Computed values

[transition-state theory with Eckart tunneling on ωB97M-V//ωB97X-D3(BJ)] gas-phase abstraction Ru(C2H5)Cp(CO)2 + OH → Ru(C2H4)Cp(CO)2 + H2O (remark: not checked against measurements; overstated, as the saddle lies below the reactants): log10 of the rate constant in cm³ molecule⁻¹ s⁻¹ (100 °C, high-pressure limit) = -12.9, log10 of the rate constant in cm³ molecule⁻¹ s⁻¹ (200 °C, high-pressure limit) = -12.9, log10 of the rate constant in cm³ molecule⁻¹ s⁻¹ (300 °C, high-pressure limit) = -12.9, log10 of the rate constant in cm³ molecule⁻¹ s⁻¹ (400 °C, high-pressure limit) = -12.9
[transition-state theory with Eckart tunneling on PW6B95-D3(BJ)//ωB97X-D3(BJ)] the gas-phase silylation TiCl4 + SiHCl3 → Ti(SiCl3)Cl3 + HCl (remark: not checked against measurements): log10 of the rate constant in cm³ molecule⁻¹ s⁻¹ (100 °C, high-pressure limit) = -41.0, log10 of the rate constant in cm³ molecule⁻¹ s⁻¹ (200 °C, high-pressure limit) = -35.3, log10 of the rate constant in cm³ molecule⁻¹ s⁻¹ (300 °C, high-pressure limit) = -31.5, log10 of the rate constant in cm³ molecule⁻¹ s⁻¹ (400 °C, high-pressure limit) = -28.9